DFT results

Br adatom on clean Co(0001), areal density of adsorbates: 1.19 nm⁻²; r2SCAN+rVV10; shortest bond from adsorbate Br to surface Co 2.46 Å